Simulation summary

When Sc2InAlO6 in R3 (+2% biaxial strain in the (0001) plane, other dimensions held) is calculated with MACE-MPA-0 (machine-learned potential), the E_strained − E_unstrained is 11.89 meV per atom and the mean in-plane stress σ∥ (positive = tensile) is 8.085 GPa.
When orthorhombic HfGeO4 (hafnium germanate) in Cmmm, orthorhombic ((001) biaxial strain, ε = +1.5%) is calculated with HSE06@PBE, the theoretical minimum direct band gap is 3.493 eV.
When monoclinic In5PAs4 in Cm, monoclinic is calculated with MACE-MPA-0 (machine-learned potential), the Voigt–Reuss–Hill shear modulus is 22.26 GPa, the E_VRH is 58.98 GPa, the Poisson's ratio from the Hill-averaged bulk and shear moduli is 0.325, the empirically estimated Vickers hardness is 3.361 GPa, the longitudinal sound speed in the polycrystalline material is 4.071 km s⁻¹ and the aggregate shear-wave velocity VS is 2.073 km s⁻¹.
We ran BLYP on Nb2AlC MAX phase and found that its electronic density of states near the Fermi level (within about 0.2 eV) is 0.444 states/eV per atom.
We ran DFT (PBE) on monoclinic Zn5HgSTe5 in Cm, monoclinic and found that its effective mass of electrons is 0.07 mₑ.
When LaNi2P2 in I4/mmm (+2% uniaxial strain along [110], other dimensions held) is calculated with DFT (PBEsol), the electronic density of states near the Fermi level (within about 0.2 eV) is 0.397 states/eV per atom.
We ran hybrid DFT (HSE06) on hexagonal MgSc2SiO6 in P-6m2, hexagonal and found that its theoretical energy gap is 3.4 eV.
When GeSiO4 in I-4 is calculated with DFT (r2SCAN), the Voigt–Reuss–Hill shear modulus is 25.01 GPa, the E_VRH is 57.89 GPa, the elastic stiffness c11 is 72.97 GPa, the elastic stiffness c12 is -18.97 GPa and the elastic stiffness c13 is 22.30 GPa.
When TaMoCo6 in P4/mmm (at 10 GPa) is calculated with DFT (r2SCAN), the average volume per atom is 11 A^3/atom.
We ran r²SCAN+D3(BJ) on trigonal Al4Se3S in P3m1, trigonal and found that its average volume per atom is 24 A^3/atom.
When trigonal SnPtS4 in P-3m1, trigonal ((0001) biaxial strain, ε = +2%) is calculated with GW (G0W0 from PBE), the theoretical minimum direct band gap is 1.779 eV.
We ran DFT (PBE) on tetragonal LuCr4Ge2 in P42/mnm, tetragonal and found that its theoretical k-mesh bandgap (can be wider than the actual bandgap, values under 0.1 eV given as 0) is 0.00 eV.
We ran rev-vdW-DF2 on monoclinic AlBP2 in C2/m, monoclinic and found that its average volume per atom is 15 A^3/atom.
We ran DFT (PBEsol) on orthorhombic platinum silicide (under 6 GPa) and found that its electronic density of states near the Fermi level (within about 0.2 eV) is 0.226 states/eV per atom.
We ran DFT (PBE) on orthorhombic InAl3P2As2 in Pmm2, orthorhombic (fixed GaAl3P2As2 cell) (remark: without LO-TO splitting) and found that its maximum zone-center phonon frequency (no LO-TO splitting) is 441 cm⁻¹.
When Pb2TiCrO6 in P4/mmm (on the lattice of Ca2TiCrO6) is calculated with DFT (PBE), the electronic density of states near the Fermi level (within about 0.2 eV) is 0.287 states/eV per atom, the spin polarization near EF is 99.75 % and the largest local magnetic moment (spin contribution) is 1.905 μB.